aluminum monoxycarbide (space group I-42d), -2% uniaxial deformation along [100] by r2SCAN meta-GGA → lattice constant c 9.208 Å, density 3.068 g/cm³, mean distance to the nearest neighbour 1.918 Å, shortest distance from Al to its first shell of neighbours 1.905 Å, longest distance from Al to its first shell of neighbours 1.966 Å, mean transverse strain 0.794 % [observed: unstrained Al2CO (wurtzite, P63mc): density = 3.09 g/cm³ (X-ray density)]